According to ωB97X-D3(BJ), gaseous SiCl2(OiPr) (name: dichloro(isopropoxo)silicon) has a Hirshfeld spin population on the isopropoxide ligand of 0.11.